DFT results

We ran HSE06 hybrid DFT on Ta7TiAu4 (I4mm) and found that its volume is 17.6 Å³/atom.